## Cu$_{2}$SiSeTe$_{2}$ in Cmc2$_{1}$, orthorhombic
DFT-PBEsol results
remark: doubtful: the gap is so narrow that the bands may be inverted
hole mass (harmonic mean over directions): 0.470 m_e

## Tl2HgSe2 in Pbam
DFT-PBEsol results
hole mass (harmonic mean over directions): 0.984 m_e
shear modulus (Hill average): 6.76 GPa
Young's modulus (Hill average): 18.12 GPa
Poisson's ratio (Hill average): 0.341
longitudinal speed of sound in a polycrystal: 1.787 km/s

## Ga$_{2}$Te$_{4}$Se in C2/m, monoclinic
DFT (LDA) results
hole mass (harmonic mean over directions): 0.250 m_e

## RbAgHgSe$_{2}$ in C2/m, monoclinic
DFT-r2SCAN results
hole mass (harmonic mean over directions): 0.602 m_e